At the ωB97M-V/SMD//B3LYP-D4 level, the aqueous cleavage of the Sn-O bond of Sn(OH)3-OSn(OH)3 (a cluster model of SnO2) by water (helped by NH3) (3 further explicit waters, etchant at 1 mol/L, hydrolysis) (remark: this method missed its lab check; the metal has fewer neighbors than in many solids, so may react far more easily than its film; the metal may hold too few waters; ωB97M-V's barriers on metals are below measured ones; forms with a further bridge, which can be much lower, were left out) shows a continuum solvation term of the activation Gibbs energy ΔG‡ at 25 °C of 37.1 kJ mol⁻¹, a ZPE contribution to ΔG‡ at 25 °C of -2.7 kJ mol⁻¹, a thermal enthalpy term ΔH‡_therm of the Gibbs energy of activation at 25 °C of -0.6 kJ mol⁻¹ and a −TΔ‡S (25 °C) of 0.1 kJ mol⁻¹.